{"formula": "Ca2CuFeO3Se (100) surface", "sg": "P4/nmm, tetragonal", "case": "3.8 Å thick layer", "xc": "PBEsol+DMFT", "largest screened d-shell local moment in the paramagnetic phase [Bohr magnetons]": 4.710, "maximum equal-time d-shell moment [Bohr magnetons]": 4.738}